| Formula | Symmetry | Case | measured | Functional | Result |
|---|---|---|---|---|---|
| zinc-blende ZnS | F-43m | +3% shear strain between [110] and [001] | - | WC | lowest ω_opt(Γ) (< 0 if imaginary) 285.4 1/cm |
| Ga3NPAs | Imm2 | - | - | PBEsol+D3(BJ) | lowest ω_opt(Γ) (< 0 if imaginary) 68.03 1/cm |
| HgMgSeTe | No. 156 | - | - | PBEsol | lowest ω_opt(Γ) (< 0 if imaginary) 25.97 1/cm |
| sinoite (disilicon dinitride oxide) | - | +2.4% biaxial strain in the (010) plane, other dimensions held | unstrained Si2N2O (sinoite, Cmc21): refractive index = 1.74 (at 589 nm, least principal value) | PBEsol | lowest ω_opt(Γ) (< 0 if imaginary) 171.6 1/cm; mean high-frequency relative permittivity 3.402; zero-frequency electronic refractive index (directional average) 1.844 |
| Na2Pt | P63/mmc | - | - | LDA | lowest ω_opt(Γ) (< 0 if imaginary) -41.14 1/cm |
| Sb2S2Te | No. 139 | at 2 GPa | - | PBEsol | lowest ω_opt(Γ) (< 0 if imaginary) -53.90 1/cm |
| Ag2S | Cmcm | -1.5% biaxial strain in the (001) plane | - | PBEsol | lowest ω_opt(Γ) (< 0 if imaginary) 28.22 1/cm |
| CoNi2Cu | Cmmm | - | - | MACE-MPA-0 (machine-learned potential) | lowest ω_opt(Γ) (< 0 if imaginary) 117.4 1/cm |
| MoTaS4 (molybdenum tantalum sulfide) | No. 187 | - | - | rVV10 | lowest ω_opt(Γ) (< 0 if imaginary) 22.84 1/cm |
| TiTa intermetallic | No. 65 | -1.6% uniaxial strain along [100] | - | PBEsol | lowest ω_opt(Γ) (< 0 if imaginary) 27.41 1/cm |
| ZnCdSeTe | No. 25 | -1.6% biaxial strain in the (100) plane | - | SevenNet-l3i5+D3(BJ) (machine-learned potential) | lowest ω_opt(Γ) (< 0 if imaginary) 36.14 1/cm |
| Al4PSb3 | No. 115 | +4.5% shear strain between [001] and [110] | - | PET-MAD-S 1.6 (machine-learned potential) | lowest ω_opt(Γ) (< 0 if imaginary) 60.44 1/cm |
| NbMo2 intermetallic | No. 164 | - | - | PBEsol | lowest ω_opt(Γ) (< 0 if imaginary) 204.0 1/cm |
| Al3As2Sb | No. 156 | +0.5% biaxial strain in the (10-10) plane | - | r²SCAN | lowest ω_opt(Γ) (< 0 if imaginary) 57.76 1/cm |
| Na2PdC2 (sodium palladium carbide) | No. 164 | - | - | LDA | lowest ω_opt(Γ) (< 0 if imaginary) 93.18 1/cm |
| θ-TaN | P-6m2 | - | - | PBE | lowest ω_opt(Γ) (< 0 if imaginary) 511.7 1/cm |
| cuprite copper(I) oxide | - | -1.2% biaxial strain in the (111) plane | - | PET-OMAD-S (machine-learned potential) | lowest ω_opt(Γ) (< 0 if imaginary) 30.63 1/cm |
| polar orthorhombic zirconium dioxide | - | +2% biaxial strain in the (100) plane | unstrained ZrO2 (cubic, Fm-3m): refractive index = 2.15 (gemstone cubic zirconia); unstrained ZrO2 (phase not stated): electronic permittivity = 4.8 (refractive index squared) | PBEsol | lowest ω_opt(Γ) (< 0 if imaginary) 116.7 1/cm; mean high-frequency relative permittivity 5.546; zero-frequency electronic refractive index (directional average) 2.355 |
| 2H-tungsten diselenide | No. 194 | -0.75% biaxial strain in the (0001) plane | - | PET-MAD-S 1.6+D3(BJ) (machine-learned potential) | lowest ω_opt(Γ) (< 0 if imaginary) 13.72 1/cm |
| Ga2GeSiO7 | No. 8 | - | - | MACE-MPA-0 (machine-learned potential) | lowest ω_opt(Γ) (< 0 if imaginary) -34.21 1/cm |
| rhombohedral antimony | - | - | - | LDA | lowest ω_opt(Γ) (< 0 if imaginary) 100.5 1/cm |
| Hf2SnO6 (hafnium tin oxide) | No. 71 | - | - | SevenNet-0 (machine-learned potential) | lowest ω_opt(Γ) (< 0 if imaginary) -137.4 1/cm |
| Re2Si (rhenium silicide) | No. 139 | - | - | PET-OMAD-S (machine-learned potential) | lowest ω_opt(Γ) (< 0 if imaginary) 167.4 1/cm |
| HfNBr | R-3m | on the lattice of HfNCl | - | PBE+D3(BJ) | lowest ω_opt(Γ) (< 0 if imaginary) 92.46 1/cm |
| MgCaAsBr | No. 25 | - | - | SevenNet-0 (machine-learned potential) | lowest ω_opt(Γ) (< 0 if imaginary) 43.95 1/cm |
| L12 Cu3Pd | - | -1% biaxial strain in the (111) plane | - | MEAM (force field) | lowest ω_opt(Γ) (< 0 if imaginary) 127.0 1/cm |
| 3C-silicon carbide | - | -2% biaxial strain in the (001) plane | - | SCAN | lowest ω_opt(Γ) (< 0 if imaginary) 808.1 1/cm |
| CuLi2Sb (copper lithium antimonide) | No. 225 | on the lattice of NaLi2Sb | - | r²SCAN | lowest ω_opt(Γ) (< 0 if imaginary) -76.86 1/cm |
| LuGa3 | Pm-3m | +4.5% uniaxial strain along [111] | - | BLYP | lowest ω_opt(Γ) (< 0 if imaginary) 86.10 1/cm |
| CuPt-ordered InGaP2 | R3m | -1% biaxial strain in the (0001) plane | - | PBE | lowest ω_opt(Γ) (< 0 if imaginary) 64.07 1/cm |
| K2TaNbSe6 | P4/mmm | - | - | SevenNet-l3i5 (machine-learned potential) | lowest ω_opt(Γ) (< 0 if imaginary) -119.4 1/cm |
| L12 PdAu3 | Pm-3m | -1.5% uniaxial strain along [001] | - | PET-OMat-S (machine-learned potential) | lowest ω_opt(Γ) (< 0 if imaginary) 84.03 1/cm |